When CsAcTiS4 (space group P2_1/m) is calculated with r2SCAN+rVV10, the electron DOS mass mde is 4.2 m₀, the 300 K effective density of conduction-band states NC is 2.2e+20 cm^-3, the energy offset of the second conduction band from the first is 0.12 eV, the mh is 1.5 m₀, the hole DOS mass mdh is 3.2 m₀ and the effective density of states in the valence band at 300 K is 1.5e+20 cm^-3.
When Cs3Mn2SnBr9 (space group P-3m1) is calculated with r2SCAN+U+rVV10, the electron DOS mass mde is 0.37 m₀, the 300 K effective density of conduction-band states NC is 5.7e+18 cm^-3, the energy of the next same-spin conduction band above the lowest conduction band is 0.70 eV, the mh is 1.2 m₀, the hole DOS mass mdh is 2.1 m₀ and the effective density of states in the valence band at 300 K is 7.4e+19 cm^-3.
We ran r2SCAN meta-GGA on LaAlTeO6 (space group P-31c) and found that its electron DOS mass mde is 0.74 m₀, its 300 K effective density of conduction-band states NC is 1.6e+19 cm^-3, its energy offset of the second conduction band from the first is 0.19 eV, its mh is 4.2 m₀, its hole DOS mass mdh is 13 m₀ and its effective density of states in the valence band at 300 K is 1.2e+21 cm^-3.
We ran r2SCAN+rVV10 on KNaTl2Br8 (space group I-4) and found that its electron DOS mass mde is 0.45 m₀, its 300 K effective density of conduction-band states NC is 7.6e+18 cm^-3, its energy offset of the second conduction band from the first is 0.92 eV, its mh is 3.8 m₀, its hole DOS mass mdh is 8.2 m₀ and its effective density of states in the valence band at 300 K is 5.9e+20 cm^-3.
When PbGa2S4 (space group Fddd) is calculated with r2SCAN meta-GGA, the electron DOS mass mde is 2.1 m₀, the 300 K effective density of conduction-band states NC is 7.6e+19 cm^-3, the energy offset of the second conduction band from the first is 0.00 eV, the mh is 1.1 m₀, the hole DOS mass mdh is 1.7 m₀ and the effective density of states in the valence band at 300 K is 5.8e+19 cm^-3.
We ran r2SCAN meta-GGA on cuspidine-type Pr4Ga2O9 and found that its electron DOS mass mde is 0.49 m₀, its 300 K effective density of conduction-band states NC is 8.7e+18 cm^-3, its energy offset of the second conduction band from the first is 0.82 eV, its mh is 11 m₀, its hole DOS mass mdh is 9.5 m₀ and its effective density of states in the valence band at 300 K is 7.4e+20 cm^-3.
We ran r2SCAN meta-GGA on Mg2PSe (space group Cm) and found that its electron DOS mass mde is 0.32 m₀, its 300 K effective density of conduction-band states NC is 4.6e+18 cm^-3, its energy offset of the second conduction band from the first is 0.93 eV, its mh is 1.0 m₀, its hole DOS mass mdh is 4.1 m₀ and its effective density of states in the valence band at 300 K is 2.1e+20 cm^-3.
We ran r2SCAN+rVV10 on Ag2MgGeTe4 (space group I-42m) and found that its electron DOS mass mde is 0.11 m₀, its 300 K effective density of conduction-band states NC is 9.1e+17 cm^-3, its energy offset of the second conduction band from the first is 1.45 eV, its mh is 0.52 m₀, its hole DOS mass mdh is 1.1 m₀ and its effective density of states in the valence band at 300 K is 2.8e+19 cm^-3.
We ran r2SCAN+rVV10 on Cs2SbBr6Cl (space group Fm-3m) and found that its electron DOS mass mde is 0.23 m₀, its 300 K effective density of conduction-band states NC is 2.7e+18 cm^-3, its energy offset of the second conduction band from the first is 3.87 eV, its mh is 0.68 m₀, its hole DOS mass mdh is 6.7 m₀ and its effective density of states in the valence band at 300 K is 4.3e+20 cm^-3.
When CuSeO3 (space group Pbca) is calculated with r2SCAN meta-GGA, the electron DOS mass mde is 6.0 m₀, the 300 K effective density of conduction-band states NC is 3.7e+20 cm^-3, the energy of the next same-spin conduction band above the lowest conduction band is 0.00 eV, the mh is 13 m₀, the hole DOS mass mdh is 13 m₀ and the effective density of states in the valence band at 300 K is 1.2e+21 cm^-3.
When Ba3ThZr2O9 (space group P-3m1) is calculated with r2SCAN meta-GGA, the electron DOS mass mde is 1.2 m₀, the 300 K effective density of conduction-band states NC is 3.3e+19 cm^-3, the energy offset of the second conduction band from the first is 0.00 eV, the mh is 1.3 m₀, the hole DOS mass mdh is 2.3 m₀ and the effective density of states in the valence band at 300 K is 8.5e+19 cm^-3.
When Cs2KLuAs2 (space group Ibam) is calculated with r2SCAN+rVV10, the electron DOS mass mde is 0.33 m₀, the 300 K effective density of conduction-band states NC is 4.7e+18 cm^-3, the energy offset of the second conduction band from the first is 0.02 eV, the mh is 1.1 m₀, the hole DOS mass mdh is 2.5 m₀ and the effective density of states in the valence band at 300 K is 1e+20 cm^-3.
We ran r2SCAN+rVV10 on PbSnPoSe (space group R3m) and found that its electron DOS mass mde is 0.29 m₀, its 300 K effective density of conduction-band states NC is 3.9e+18 cm^-3, its energy offset of the second conduction band from the first is 0.96 eV, its mh is 0.11 m₀, its hole DOS mass mdh is 0.22 m₀ and its effective density of states in the valence band at 300 K is 2.6e+18 cm^-3.
When K4Pr3NpS8 (space group R-3m) is calculated with r2SCAN+rVV10, the electron DOS mass mde is 0.45 m₀, the 300 K effective density of conduction-band states NC is 7.5e+18 cm^-3, the energy of the next same-spin conduction band above the lowest conduction band is 0.03 eV, the separation between the spin-up and spin-down conduction band minima is 0.14 eV, the mh is 2.3 m₀ and the hole DOS mass mdh is 2.9 m₀.
We ran r2SCAN meta-GGA on La3Al5O12 (space group Ia-3d) and found that its electron DOS mass mde is 1.2 m₀, its 300 K effective density of conduction-band states NC is 3.3e+19 cm^-3, its energy offset of the second conduction band from the first is 0.18 eV, its mh is 2.3 m₀, its hole DOS mass mdh is 2.1 m₀ and its effective density of states in the valence band at 300 K is 7.9e+19 cm^-3.
When HgP2 (space group P-3m1) is calculated with r2SCAN+rVV10, the electron DOS mass mde is 0.50 m₀, the 300 K effective density of conduction-band states NC is 8.7e+18 cm^-3, the energy offset of the second conduction band from the first is 0.66 eV, the mh is 0.23 m₀, the hole DOS mass mdh is 0.38 m₀ and the effective density of states in the valence band at 300 K is 6e+18 cm^-3.